First-principles data

rhodium aluminide (space group Pm-3m, #221), Ir solute, chemical potentials bounded by the elemental phases or spontaneous vacancy formation, competing compounds not considered by r2SCAN (remark: this method missed its lab check) => equilibrium activation energy of diffusion by Rh vacancies, from its most stable site (Rh-rich) 6.09 eV, equilibrium activation energy of diffusion by Rh vacancies, from its most stable site (Al-rich) 4.30 eV
RhSi (space group Pnma), dissolved Co, rich limits set by the pure elements or spontaneous vacancies, ignoring other compounds by PBEsol on r2SCAN geometries (remark: the same calculation in r2SCAN missed its lab check; this route is in doubt) => equilibrium activation energy of diffusion by Rh vacancies, from its most stable site (Rh-rich) 5.81 eV, equilibrium activation energy of diffusion by Rh vacancies, from its most stable site (Si-rich) 4.04 eV